Calculated properties

According to PBEsol, Co$_{3}$Fe$_{3}$Ni$_{2}$Pt$_{2}$ (P4mm) has a C$_{13}$ of 219.1 GPa, a C$_{33}$ of 261.1 GPa, a C$_{44}$ of 147.7 GPa, a largest on-site spin moment of 2.790 μB, a ν$_{VRH}$ of 0.348 and a longitudinal sound velocity v$_{l}$ (polycrystalline) of 5.308 km s⁻¹.
According to r²SCAN, GeTiZr (P$\bar{6}$2m) has a cell length a of 7.096 Å, a lattice parameter c of 3.742 Å, a D$_{calc}$ of 6.463 g cm⁻³, a mean distance to the closest neighbouring atom of 2.698 Å and a shortest interatomic distance of 2.571 Å.
According to HSE06, CoNi$_{4}$(001) (I4/m) (6.9 Å slab) (remark: doubtful: it includes the strain energy of another functional's geometry) has an E$_{surf}$ of 1.71 J m-2.
According to r²SCAN, $\mathrm{Zr_{Bi}}^{0}$ (site 2 of 2) in Bi$_{2}$CaO$_{6}$Zr (R3) (30-atom supercell) (remark: doubtful: differences from other cells or methods may come from unequal k-meshes, smearings or other settings) has a largest on-site spin moment of 0.201 μB.